Computed values

ZnMoNb$_{2}$ (space group P4/mmm), (110) surface, thickness t = 11.5 Å
functional: PET-OMat-S (machine-learned potential)
γ$_{surf}$: 2.04 J/m2

NbCuK$_{2}$Se$_{4}$ (space group Fddd), (010) surface, thickness t = 13.4 Å
functional: HSE
γ$_{surf}$: 0.19 J/m2

Al$_{4}$Np (space group Imma), (100) surface, thickness t = 4.4 Å
functional: PBEsol+SOC
remark: not the ground state
γ$_{surf}$: 1.47 J/m2

RhVAs (space group Pnma), (100) surface, thickness t = 12.1 Å
functional: PET-OMat-S (machine-learned potential)
γ$_{surf}$: 1.49 J/m2

Cr$_{3}$B$_{2}$ (space group P4/mbm), (101) surface, thickness t = 7.6 Å
functional: HSE
remark: doubtful: it includes the strain energy of another functional's geometry
γ$_{surf}$: 4.04 J/m2

InLaO (space group P4/nmm), (100) surface, thickness t = 6.1 Å
functional: GAM
remark: doubtful: it includes the strain energy of another functional's geometry
γ$_{surf}$: 0.61 J/m2

CdPb$_{3}$S$_{2}$Se$_{2}$ (space group R$\bar{3}$m), (10$\bar{1}$0) surface, thickness t = 6.0 Å
functional: N12
remark: doubtful: it includes the strain energy of another functional's geometry
γ$_{surf}$: 0.28 J/m2

SnNiMn (space group F$\bar{4}$3m), (110) surface, thickness t = 4.1 Å
functional: r²SCAN
γ$_{surf}$: 1.33 J/m2

Ra$_{2}$AsI (space group R$\bar{3}$m), (11$\bar{2}$0) surface, thickness t = 4.9 Å
functional: HSE
γ$_{surf}$: 0.38 J/m2

AgIrLa$_{2}$ (space group R$\bar{3}$m), (11$\bar{2}$0) surface, thickness t = 12.6 Å
functional: r²SCAN
γ$_{surf}$: 0.95 J/m2

Ag$_{5}$AuY$_{6}$ (space group P2/m), (001) surface, thickness t = 7.6 Å
functional: GGA-PBEsol
γ$_{surf}$: 1.16 J/m2

Ba3RuN3 (space group P63/m), (0001) surface, 8.2 Å film
functional: r²SCAN
γ$_{surf}$: 0.58 J/m2